DFT results

formula	case	theory	remark	result
Pca2_1 HfO₂ (001) slab in vacuum (4 cation layers)	c-axis polarization, 1×2 surface periodicity, positive face gaining and negative face losing 1 O²⁻ per 52 Å²	r²SCAN on r²SCAN+rVV10 geometries	not checked against measurements; it may have no barrier to the lower form; only metastable	surface energy (mean of both faces) 2.09 J/m^2; energy measured from that of the bulk P21/c monoclinic structure 917.2 meV per cation; vacuum level of the positively polarized surface relative to the negatively polarized surface -0.89 eV
freestanding Ga₂O₃ membrane with (2̄01) faces and 4 cation layers, taken from the β polymorph (C2/m)	Miller indices referred to a 12.2 × 3.0 × 5.8 Å cell, clean surface	LDA on r²SCAN+rVV10 geometries	not checked against measurements	surface energy (mean of both faces) 1.09 J/m^2
a free-standing (10-10) film of 8 cation layers cut from hexagonal (P-3m1) La2O3	indexed on a 3.9 × 3.9 × 6.1 Å cell, bare	r²SCAN+rVV10	not checked against measurements	surface energy (mean of both faces) 1.65 J/m^2; relative energy with respect to bulk hexagonal P-3m1 307.3 meV per cation; magnitude of the vacuum-level offset between the two faces 0.04 eV
freestanding (001)-oriented tetragonal ZrO₂ (P42/nmc) thin film with a thickness of 5 cation layers	Miller indices referred to a 3.6 × 3.6 × 5.2 Å cell, clean surface	r²SCAN+rVV10	not checked against measurements; it may have no barrier to the lower form; only metastable	surface energy (mean of both faces) 1.64 J/m^2; energy measured from that of the bulk P21/c monoclinic structure 590.3 meV per cation; E_rel with respect to the lowest minimum located for this film 4 meV per cation; magnitude of the vacuum-level offset between the two faces 0.01 eV